First-principles data

We ran DFT (PBEsol) on the band of the umbrella of CH3 bonded to Si (3 modes per cell) at the reacting site after the step Hf-O-H* + SiMe3(NMe2) → Hf-O-SiMe3* + HNMe2 (earlier: HfCl4 binds at O-H and loses Cl as HCl, then H2O replaces the grafted group's Cl with OH, releasing HCl (three times)) on SiO₂(101) (α-cristobalite, 4.9 single silanols/nm²) (1.6 nm² cell) (remark: not checked against measurements; another conformer than in r2SCAN+rVV10; a dipole slope is far from the other methods'; the product may have lower forms) and found that its integrated IR absorption intensity per cell, polarised along the surface normal is 41 km/mol.

We ran DFT (PBEsol) on the band of the rock of CH3 bonded to C (mixed with the rock of CH3 bonded to N; the highest in wavenumber of 3 such; 2 modes per cell) at the reacting site after the step O-H* + Hf(NEtMe)4 → O-Hf(NEtMe)3* + HNEtMe on silicon (100)-(2×1) surface with one OH group and one hydrogen atom per dimer and the groups lined up on one side of the row (1.2 nm² cell) (remark: not checked against measurements; the product may have lower forms) and found that its integrated IR absorption intensity per cell, polarised along the surface normal is 1.3 km/mol.

When the band of the symmetric Mo-O stretch of O bonded to C and two Mo (mixed with the skeletal bend at O bonded to C and two Mo; one mode per cell) at the reacting site after the step OMe* → H2C=O* + H* (earlier: OMe is adsorbed alone) on bare Mo(110) surface (1.1 nm² cell) is calculated with DFT (PBEsol) (remark: not checked against measurements; the product may have lower forms), the integrated IR absorption intensity per cell, polarised along the surface normal is 3.8 km/mol.

When the band of the symmetric N-H stretch of hydrogen-bonded NH2 bonded to Si (6 modes per cell) at the reacting site before the step N-H* + HfCl4 → N-HfCl3* + HCl on (10-10) face of beta-Si₃N₄ carrying 4.5 NH₂ sites and 4.5 NH sites per nm² (1.3 nm² cell) is calculated with DFT (PBEsol) (remark: not checked against measurements; rough, from few k-points), the IR intensity per cell summed over both in-plane directions is 1700 km/mol.